Simulation summary

4H-SiC (#186), complex of silicon-site boron and silicon-site beryllium (B_Si–Be_Si), 4H polytype, charge 0, spin 1/2, on the hexagonal site of Si and the hexagonal site of Si, about C1 symmetry, nucleus: C with 4 Si at 1.89 to 1.93 Å, 3.06 Å from the atom with the most spin by HSE06 hybrid DFT (remark: the cell is far too small for this state) -> A_iso(¹³C) 3.08 MHz, ¹³C anisotropic hyperfine parameter b (A∥ = a + 2b) 3.63 MHz, Voronoi atomic spin population ρ 0.032 electrons, s-orbital spin population in the atom's PAW sphere 0.001 electrons, integrated p spin density inside the atomic PAW sphere 0.020 electrons
cubic diamond (C), complex of a substitutional aluminum dopant and a substitutional beryllium dopant (Al_C–Be_C), charge 0, spin 1/2, about Cs symmetry, nucleus: C with 4 C at 1.50 to 1.55 Å, 1.5 Å from the atom with the most spin by HSE06 hybrid DFT -> A_iso(¹³C) -13.2 MHz, ¹³C anisotropic hyperfine parameter b (A∥ = a + 2b) 1.43 MHz, Voronoi atomic spin population ρ 0.001 electrons, s-orbital spin population in the atom's PAW sphere -0.002 electrons, integrated p spin density inside the atomic PAW sphere -0.003 electrons